First-principles data

[r2SCAN] TiBr3 in P-1: dominant hopping parameter t for the frontier d bands = 0.172 eV, energy spread of the frontier d-orbital levels = 0.10 eV, frontier d-band width W = 0.77 eV, number of dimensions spanned by the strong hopping paths = 2